Computed values

DFT-r2SCAN predicts that hexagonal RhZnIn (P-62m) has a ⟨V_Bader⟩(Rh) of 19.5 Å3, a ⟨V_Bader⟩(Zn) of 13.1 Å3 and a ⟨V_Bader⟩(In) of 17.5 Å3. r2SCAN+rVV10 gives monoclinic C6H6N4O4 (Cc) a ⟨V_Bader⟩(C) of 9.2 Å3, a ⟨V_Bader⟩(H) of 3.9 Å3, a ⟨V_Bader⟩(O) of 14.8 Å3 and a ⟨V_Bader⟩(N) of 9.8 Å3. DFT-r2SCAN predicts that AgZnSb (Aem2) has a ⟨V_Bader⟩(Ag) of 23.3 Å3, a ⟨V_Bader⟩(Zn) of 16.2 Å3 and a ⟨V_Bader⟩(Sb) of 29.9 Å3. DFT-r2SCAN predicts that tetragonal Ni2CuAgN (P4/mmm) has a ⟨V_Bader⟩(Ni) of 10.5 Å3, a ⟨V_Bader⟩(Cu) of 10.2 Å3, a ⟨V_Bader⟩(Ag) of 16.3 Å3 and a ⟨V_Bader⟩(N) of 8.2 Å3. DFT-r2SCAN gives SrEuCl2F2 (P4mm) a ⟨V_Bader⟩(Sr) of 16.8 Å3, a ⟨V_Bader⟩(Eu) of 18.4 Å3, a ⟨V_Bader⟩(Cl) of 28.1 Å3 and a ⟨V_Bader⟩(F) of 13.1 Å3. DFT-r2SCAN predicts that Ti3Ta2MoB4 (Amm2) has a ⟨V_Bader⟩(Ti) of 9.8 Å3, a ⟨V_Bader⟩(Ta) of 14.4 Å3, a ⟨V_Bader⟩(Mo) of 14.8 Å3 and a ⟨V_Bader⟩(B) of 11.2 Å3. DFT-r2SCAN predicts that Zr2AuZn2 (C2/m) has a ⟨V_Bader⟩(Zr) of 16.4 Å3, a ⟨V_Bader⟩(Au) of 24.5 Å3 and a ⟨V_Bader⟩(Zn) of 17.2 Å3. r2SCAN+U+rVV10 predicts that hexagonal MoI3 (P63/mcm) has a ⟨V_Bader⟩(Mo) of 16.6 Å3 and a ⟨V_Bader⟩(I) of 44.4 Å3. r2SCAN+rVV10 predicts that monoclinic Cs2Tl2CaCl6 (C2/m) has a ⟨V_Bader⟩(Cs) of 37.6 Å3, a ⟨V_Bader⟩(Tl) of 33.4 Å3, a ⟨V_Bader⟩(Ca) of 13.2 Å3 and a ⟨V_Bader⟩(Cl) of 34.7 Å3. r2SCAN+rVV10 gives monoclinic C4HN5 (P21/c) a ⟨V_Bader⟩(C) of 9.0 Å3, a ⟨V_Bader⟩(H) of 2.2 Å3 and a ⟨V_Bader⟩(N) of 16.3 Å3. r2SCAN+U+rVV10 predicts that rhombohedral Na3Li3CoBr8 (R-3m) has a ⟨V_Bader⟩(Na) of 9.2 Å3, a ⟨V_Bader⟩(Li) of 3.9 Å3, a ⟨V_Bader⟩(Co) of 11.9 Å3 and a ⟨V_Bader⟩(Br) of 37.8 Å3. DFT-r2SCAN gives orthorhombic MgNiB4 (Pbam) a ⟨V_Bader⟩(Mg) of 5.0 Å3, a ⟨V_Bader⟩(Ni) of 9.7 Å3 and a ⟨V_Bader⟩(B) of 9.2 Å3.